Ti6Al2N (Fm-3m), V substituting for Ti, 1 in 24
functional: HSE06
remark: doubtful: the cells may differ in a second way, such as a distortion that only some of them made, so their differences needn't come from the stated change
density of states N(E) averaged over approximately EF ± 0.4 eV: 0.613 states/eV per atom

WTiMo2Se8 (Cm, No. 8)
functional: optB88-vdW
density of states N(E) averaged over approximately EF ± 0.4 eV: 0.360 states/eV per atom

NbNi5 (F-43m), neutral Nb vacancy, 24-atom cell
functional: r²SCAN+rVV10
density of states N(E) averaged over approximately EF ± 0.4 eV: 1.250 states/eV per atom

ZrTiVSe6 (Cm, No. 8)
functional: r²SCAN+D3(BJ)-ATM
density of states N(E) averaged over approximately EF ± 0.4 eV: 0.370 states/eV per atom
spin polarisation in the vicinity of the Fermi level: 59.65 %
largest single-site spin moment (m_max): 1.424 Bohr magnetons

LaPd8In2 (P-1, No. 2)
functional: r²SCAN+SOC
density of states N(E) averaged over approximately EF ± 0.4 eV: 0.401 states/eV per atom

Ni3CuS8 (R-3)
functional: r²SCAN+rVV10
remark: doubtful: the cells may be in different spin or electronic states, so their differences needn't come from the stated change
density of states N(E) averaged over approximately EF ± 0.4 eV: 0.631 states/eV per atom

SrZn3 (C2/m, No. 12)
functional: r²SCAN+D3(BJ)
density of states N(E) averaged over approximately EF ± 0.4 eV: 0.443 states/eV per atom

TiNb2C2 (C2/c)
functional: rev-vdW-DF2
density of states N(E) averaged over approximately EF ± 0.4 eV: 0.523 states/eV per atom

La2Rh4ZnGa3 (P-4m2, No. 115), neutral Rh vacancy (V_Rh) (site 2 of 3), 30-atom cell
functional: r²SCAN+rVV10+SOC
density of states N(E) averaged over approximately EF ± 0.4 eV: 0.530 states/eV per atom

TiNbCo6 (Fm-3m, No. 225)
functional: PBEsol
density of states N(E) averaged over approximately EF ± 0.4 eV: 1.244 states/eV per atom

ordered Si0.5Ge0.25Sn0.25 (Pmm2, No. 25), neutral Ge vacancy (V_Ge) (next to 4 Si), 32-atom cell
functional: LDA
density of states N(E) averaged over approximately EF ± 0.4 eV: 0.199 states/eV per atom

BaZnIn6 (P4/mmm, No. 123), neutral interstitial H atom (H_i), 32-atom cell
functional: HSE06
density of states N(E) averaged over approximately EF ± 0.4 eV: 0.254 states/eV per atom

BaHfAs2 (P63/mmc, No. 194)
functional: BEEF-vdW
density of states N(E) averaged over approximately EF ± 0.4 eV: 0.183 states/eV per atom

HfTaFe4 (F-43m), Al substituting for Fe, 1 in 16
functional: PBEsol
density of states N(E) averaged over approximately EF ± 0.4 eV: 1.029 states/eV per atom
spin polarisation in the vicinity of the Fermi level: -14.55 %
largest single-site spin moment (m_max): 1.595 Bohr magnetons

4Hb-TaS2, Gd substitutional on Ta (Gd_Ta) (site 2 of 2), 6.25% Gd
functional: rVV10
density of states N(E) averaged over approximately EF ± 0.4 eV: 0.513 states/eV per atom
largest single-site spin moment (m_max): 6.930 Bohr magnetons

NbW3Se5Te3 (P3m1), N substituting for Se (site 3 of 5), 1 in 15
functional: HSE12s
density of states N(E) averaged over approximately EF ± 0.4 eV: 0.285 states/eV per atom